Computed values

Q: What does LDA (VWN) give for orthorhombic Mg2AgGaSe2S2 in Fmm2, No. 42 (remark: doubtful: it includes the strain energy of another functional's geometry)?
A: The energy relative to the composition-weighted average of Mg2AgGaS4 and Mg2AgGaSe4 in their I-42m forms is 5.169 meV/atom.

Q: What does r²SCAN+D3(BJ)-ATM give for monoclinic InGa3Al2As6(100) surface in C2, No. 5 (12.1 Å thick layer) (remark: doubtful: it includes the strain energy of another functional's geometry)?
A: The surface energy is 0.88 J m⁻².

Task: estimate the HSE06 result for a neutral N monovacancy (site 5 of 6) in tetragonal Sc5Al3N8 in P4mm, No. 99 (supercell of 32 atoms) (remark: doubtful).
Answer: calculated widest gap in the density of states around E_F 0.784 eV, cell spin magnetic moment 0.000 μ_B and largest single-site spin moment (m_max) 0.000 μ_B

Q: What does B3PW91 give for Sb-site Si (3-fold site) in stibnite Sb2S3 (1 in every 16 substituted)?
A: The calculated widest gap in the density of states around E_F is 1.625 eV, the calculated gap between the highest occupied and lowest unoccupied levels is 1.625 eV, the cell spin magnetic moment is 1 μ_B and the largest single-site spin moment (m_max) is 0.255 μ_B.
Experiment gives undoped Sb2S3 (orthorhombic, Pnma) a band gap of 1.7 eV (300 K).

Q: What does WC give for cubic PoSe3 in Im-3m, No. 229?
A: The mean atomic volume is 26.1 A^3/atom.

Task: estimate the MS0 result for monoclinic Ag2CdSiS3Se in Cm, No. 8 (remark: doubtful).
Answer: m_h* (harmonic average over directions) 0.912 m₀

Q: What does r2SCAN give for Nb substituting for Ta in TaSn3S7Se in P3m1 (1 in 4)?
A: The N(E) within ~0.4 eV of E_F is 0.184 states/eV per atom.

Q: What does HSE06 give for trigonal AgAu5Zn3Ga6 in P31m, No. 157 (dopant pair: middle)?
A: The N(E) within ~0.4 eV of E_F is 0.315 states/eV per atom.